Computed values

According to r²SCAN+U, ScFeSi2O7 [C2, No. 5] has a theoretical band gap of 2.93 eV.
According to r²SCAN, ordered ZrCuGe0.5Si0.5 [I4mm, No. 107] has a crystallographic density Dx of 7.12 g/cm3, an energy above the convex hull of competing phases of 3 meV atom⁻¹, a cohesive energy Ec of 5.29 eV/atom and an electronic DOS g(EF) of 0.28 per eV per atom.